DFT results

PBEsol gives the (1 1 0) surface of scandium hafnium nitride ScHfN₂ (space group P4/mmm) (slab thickness = 11.2 Å) a density of states N(E) averaged over approximately EF ± 0.2 eV of 0.271 states/eV per atom. MS-PBEl predicts that the thorium palladium germanide ThPd₂Ge₂ (space group I4/mmm) has a density of states N(E) averaged over approximately EF ± 0.2 eV of 0.437 states/eV per atom. mBEEF predicts that the (10-11) surface of RhPt2Sn4 (space group R-3m) (10.9 Å film) (remark: doubtful) has a density of states N(E) averaged over approximately EF ± 0.2 eV of 0.429 states/eV per atom. vdW-DF2 gives Ta₂Ru intermetallic (space group I4/mmm) a density of states N(E) averaged over approximately EF ± 0.2 eV of 0.910 states/eV per atom and a mean Fermi velocity ⟨vF⟩ of 3.845 10⁵ m/s. N12 gives a (101)-oriented film of Zr₅Ga₃ intermetallic (about 7 Å thick, with silicon in place of the outermost gallium) a density of states N(E) averaged over approximately EF ± 0.2 eV of 1.168 states/eV per atom. MGGAC predicts that Mg₅Ag₄Zn intermetallic (space group P4/mmm) has a density of states N(E) averaged over approximately EF ± 0.2 eV of 0.241 states/eV per atom. LDA gives Cd₂SSe(0 1 0) surface (space group Pmmn) (slab thickness = 11.0 Å) a density of states N(E) averaged over approximately EF ± 0.2 eV of 0.211 states/eV per atom. MS0 predicts that the (100) surface of Ta2Pd (space group Fmmm) (12.7 Å film) has a density of states N(E) averaged over approximately EF ± 0.2 eV of 0.872 states/eV per atom.